DFT (PBEsol) run on metallic rhodium in Fm3̄m, substitutional Sn on the Rh site at the 1/2⟨110⟩ edge dislocation, slip vector 1/2⟨110⟩ on (111), line sense along ⟨112⟩, one defect per 9.3 Å of dislocation length finished: nearest-neighbor distance of Sn at the dislocation core = 2.62 Å, Löwdin charge on Sn at the dislocation core = -0.22 e, distance r from the core center, most stable site = 3.0 Å, percentage excess in Voronoi volume at its preferred site in the pristine core = 6.7 %